Formula; Symmetry; Theory; Result
CmAg5; F-43m; DFT-r2SCAN; "interband part of Im ε(ω) at a photon energy of 0.5 eV 115; interband part of Im ε(ω) at a photon energy of 0.75 eV 64; interband part of Im ε(ω) at a photon energy of 1 eV 33; interband part of Im ε(ω) at a photon energy of 1.25 eV 19; interband part of Im ε(ω) at a photon energy of 1.5 eV 23; interband part of Im ε(ω) at a photon energy of 2 eV 15"
LaCa2Se3; Immm; r²SCAN+rVV10; "interband part of Im ε(ω) at a photon energy of 0.5 eV 0.53; interband part of Im ε(ω) at a photon energy of 0.75 eV 2.4; interband part of Im ε(ω) at a photon energy of 1 eV 0.99; interband part of Im ε(ω) at a photon energy of 1.25 eV 0.73; interband part of Im ε(ω) at a photon energy of 1.5 eV 0.77; interband part of Im ε(ω) at a photon energy of 2 eV 1.3"
TaTi3Ge2C2; P3m1; DFT-r2SCAN; "interband part of Im ε(ω) at a photon energy of 3 eV 15; interband part of Im ε(ω) at a photon energy of 5 eV 13"
Ca5Zn4; C2/m; DFT-r2SCAN; "interband part of Im ε(ω) at a photon energy of 3 eV 2.9; interband part of Im ε(ω) at a photon energy of 5 eV 2.9"
NbTi2ZrN4; P2/m; DFT-r2SCAN; "interband part of Im ε(ω) at a photon energy of 0.5 eV 141; interband part of Im ε(ω) at a photon energy of 0.75 eV 40; interband part of Im ε(ω) at a photon energy of 1 eV 17; interband part of Im ε(ω) at a photon energy of 1.25 eV 9.8; interband part of Im ε(ω) at a photon energy of 1.5 eV 6.5; interband part of Im ε(ω) at a photon energy of 2 eV 3.3"
ZnPd3La2Ge4; P-4m2; DFT-r2SCAN; "interband part of Im ε(ω) at a photon energy of 3 eV 12; interband part of Im ε(ω) at a photon energy of 5 eV 7.7"
ZrCu2Al4; P21/m; DFT-r2SCAN; "interband part of Im ε(ω) at a photon energy of 0.5 eV 50; interband part of Im ε(ω) at a photon energy of 0.75 eV 42; interband part of Im ε(ω) at a photon energy of 1 eV 36; interband part of Im ε(ω) at a photon energy of 1.25 eV 34; interband part of Im ε(ω) at a photon energy of 1.5 eV 30; interband part of Im ε(ω) at a photon energy of 2 eV 26"
Ga5CuY; P4/mmm; DFT-r2SCAN; "interband part of Im ε(ω) at a photon energy of 0.5 eV 84; interband part of Im ε(ω) at a photon energy of 0.75 eV 66; interband part of Im ε(ω) at a photon energy of 1 eV 49; interband part of Im ε(ω) at a photon energy of 1.25 eV 28; interband part of Im ε(ω) at a photon energy of 1.5 eV 27; interband part of Im ε(ω) at a photon energy of 2 eV 29"
Ga2AgBa; R-3m; DFT-r2SCAN; "interband part of Im ε(ω) at a photon energy of 0.5 eV 56; interband part of Im ε(ω) at a photon energy of 0.75 eV 29; interband part of Im ε(ω) at a photon energy of 1 eV 16; interband part of Im ε(ω) at a photon energy of 1.25 eV 14; interband part of Im ε(ω) at a photon energy of 1.5 eV 12; interband part of Im ε(ω) at a photon energy of 2 eV 8.5"
Fe2CaSi2B; P4/mmm; DFT-r2SCAN; "interband part of Im ε(ω) at a photon energy of 3 eV 14; interband part of Im ε(ω) at a photon energy of 5 eV 11"
ordered Ga0.875Al0.125; Fm-3m; DFT-r2SCAN; "interband part of Im ε(ω) at a photon energy of 0.5 eV 158; interband part of Im ε(ω) at a photon energy of 0.75 eV 108; interband part of Im ε(ω) at a photon energy of 1 eV 73; interband part of Im ε(ω) at a photon energy of 1.25 eV 66; interband part of Im ε(ω) at a photon energy of 1.5 eV 31; interband part of Im ε(ω) at a photon energy of 2 eV 13"
GaMn3Ti2; P6_3/mmc; DFT-r2SCAN; "interband part of Im ε(ω) at a photon energy of 3 eV 17; interband part of Im ε(ω) at a photon energy of 5 eV 7.6"
Al2Au3Cu4; P-1; DFT-r2SCAN; "interband part of Im ε(ω) at a photon energy of 0.5 eV 116; interband part of Im ε(ω) at a photon energy of 0.75 eV 49; interband part of Im ε(ω) at a photon energy of 1 eV 27; interband part of Im ε(ω) at a photon energy of 1.25 eV 16; interband part of Im ε(ω) at a photon energy of 1.5 eV 12; interband part of Im ε(ω) at a photon energy of 2 eV 8.7"
ZnAuCa; Imm2; DFT-r2SCAN; "interband part of Im ε(ω) at a photon energy of 0.5 eV 85; interband part of Im ε(ω) at a photon energy of 0.75 eV 34; interband part of Im ε(ω) at a photon energy of 1 eV 22; interband part of Im ε(ω) at a photon energy of 1.25 eV 17; interband part of Im ε(ω) at a photon energy of 1.5 eV 17; interband part of Im ε(ω) at a photon energy of 2 eV 15"
Ba2SnGe; P21/m; DFT-r2SCAN; "interband part of Im ε(ω) at a photon energy of 0.5 eV 15; interband part of Im ε(ω) at a photon energy of 0.75 eV 17; interband part of Im ε(ω) at a photon energy of 1 eV 7.1; interband part of Im ε(ω) at a photon energy of 1.25 eV 5.1; interband part of Im ε(ω) at a photon energy of 1.5 eV 6.3; interband part of Im ε(ω) at a photon energy of 2 eV 15"
HfRh5Ge; P4/mmm; DFT-r2SCAN; "interband part of Im ε(ω) at a photon energy of 3 eV 16; interband part of Im ε(ω) at a photon energy of 5 eV 9.8"
Zr5C4O; Immm; DFT-r2SCAN; "interband part of Im ε(ω) at a photon energy of 3 eV 10; interband part of Im ε(ω) at a photon energy of 5 eV 9.8"
RhTcLaSi2; I-4m2; DFT-r2SCAN; "interband part of Im ε(ω) at a photon energy of 3 eV 9.7; interband part of Im ε(ω) at a photon energy of 5 eV 10"
RhNiFeMo; I-4m2; DFT-r2SCAN; "interband part of Im ε(ω) at a photon energy of 3 eV 34; interband part of Im ε(ω) at a photon energy of 5 eV 8.6"
AlGa12Y3; P4/mmm; DFT-r2SCAN; "interband part of Im ε(ω) at a photon energy of 0.5 eV 123; interband part of Im ε(ω) at a photon energy of 0.75 eV 78; interband part of Im ε(ω) at a photon energy of 1 eV 90; interband part of Im ε(ω) at a photon energy of 1.25 eV 72; interband part of Im ε(ω) at a photon energy of 1.5 eV 52; interband part of Im ε(ω) at a photon energy of 2 eV 30"
LaCuGa; Pnma; DFT-r2SCAN; "interband part of Im ε(ω) at a photon energy of 0.5 eV 78; interband part of Im ε(ω) at a photon energy of 0.75 eV 37; interband part of Im ε(ω) at a photon energy of 1 eV 29; interband part of Im ε(ω) at a photon energy of 1.25 eV 23; interband part of Im ε(ω) at a photon energy of 1.5 eV 23; interband part of Im ε(ω) at a photon energy of 2 eV 21"
GaMoRu2; P4/mmm; DFT-r2SCAN; "interband part of Im ε(ω) at a photon energy of 0.5 eV 19; interband part of Im ε(ω) at a photon energy of 0.75 eV 17; interband part of Im ε(ω) at a photon energy of 1 eV 13; interband part of Im ε(ω) at a photon energy of 1.25 eV 24; interband part of Im ε(ω) at a photon energy of 1.5 eV 38; interband part of Im ε(ω) at a photon energy of 2 eV 30"
iron platinum (FePt); I4_1/amd; DFT-r2SCAN; "interband part of Im ε(ω) at a photon energy of 3 eV 19; interband part of Im ε(ω) at a photon energy of 5 eV 6.3"
Au2Pd5Sc; Pbam; DFT-r2SCAN; "interband part of Im ε(ω) at a photon energy of 0.5 eV 59; interband part of Im ε(ω) at a photon energy of 0.75 eV 50; interband part of Im ε(ω) at a photon energy of 1 eV 48; interband part of Im ε(ω) at a photon energy of 1.25 eV 41; interband part of Im ε(ω) at a photon energy of 1.5 eV 32; interband part of Im ε(ω) at a photon energy of 2 eV 21"